K2TbNpO6 (Fm-3m)
functional: r2SCAN meta-GGA
volume: 15.6 Å³ per atom